Q: What does DFT-PBE give for H2NiSO5 (C2/c) (+2% uniaxial strain along [001], other dimensions held)?
A: The mean NN distance is 1.394 Å, the shortest S–neighbor distance in the first coordination shell is 1.480 Å and the largest S–ligand distance in the first coordination shell is 1.509 Å.

Q: What does DFT-PBEsol give for Na6ZnGa2 (C2/m) (on the lattice of Na6ZnSn2)?
A: The mean NN distance is 2.932 Å and the d_avg (Ga site to first-shell neighbours) is 2.467 Å.

Q: What does DFT-PBE give for rock-salt YAs (Fm-3m) (on the lattice of YP)?
A: The mean NN distance is 2.834 Å and the mean distance between the arsenic site and the 6 closest atoms is 2.834 Å.

Q: What does DFT (LDA) give for PtNi3Ge4 (Pmc21, orthorhombic) (+4.5% [100] uniaxial strain, lateral dimensions fixed)?
A: The mean NN distance is 2.361 Å, the shortest Ge–neighbor distance in the first coordination shell is 2.333 Å and the largest Ge–ligand distance in the first coordination shell is 3.029 Å.

Task: estimate the DFT-PBEsol result for Mn2STe (R-3m) (+2.4% uniaxial strain along [0001], other dimensions held).
Answer: mean NN distance 2.554 Å, shortest Te–neighbor distance in the first coordination shell 2.862 Å and largest Te–ligand distance in the first coordination shell 2.862 Å

Q: What does DFT-PBEsol give for L12 LaPd3 (Pm-3m) (-3% biaxial strain in the (001) plane, other dimensions held)?
A: The mean NN distance is 2.847 Å, the shortest La–neighbor distance in the first coordination shell is 2.847 Å and the largest La–ligand distance in the first coordination shell is 2.891 Å.

Q: What does DFT-PBEsol give for TiRu (P4/nmm, tetragonal) (at the lattice parameters of TiCu)?
A: The mean NN distance is 2.498 Å and the mean distance between the ruthenium site and the 9 closest atoms is 2.668 Å.

Task: estimate the DFT-r2SCAN result for ZrW2N3 (I4/mmm, tetragonal) (at the lattice parameters of ZrV2N3).
Answer: mean NN distance 2.102 Å and mean distance between the tungsten site and the 6 closest atoms 2.143 Å

Q: What does DFT-PBE give for a 2D sheet of tungsten disulfide?
A: The mean NN distance is 2.428 Å, the vertical height h between the lowest and highest atoms is 3.496 Å, the lattice parameter a is 3.198 Å, the b lattice parameter is 5.722 Å and the mean distance between the sulfur site and the 3 closest atoms is 2.453 Å.

Task: estimate the DFT-PBEsol result for strontium monosilicide (Cmcm, orthorhombic) (at the lattice parameters of CaSi).
Answer: mean NN distance 2.727 Å and mean distance between the strontium site and the 15 closest atoms 3.440 Å

Q: What does DFT-PBE give for a sheet of NbSe2 (+2% uniaxial strain along a shortest lattice vector, other dimensions held)?
A: The mean NN distance is 2.615 Å, the vertical height h between the lowest and highest atoms is 3.334 Å, the shortest Nb–neighbor distance in the first coordination shell is 2.615 Å and the largest Nb–ligand distance in the first coordination shell is 2.628 Å.

Task: estimate the DFT-PBEsol result for a sheet of ZrTiSn2S8 (+0.75% biaxial strain in its plane).
Answer: mean NN distance 2.466 Å, vertical height h between the lowest and highest atoms 2.910 Å, shortest Ti–neighbor distance in the first coordination shell 2.373 Å and largest Ti–ligand distance in the first coordination shell 2.562 Å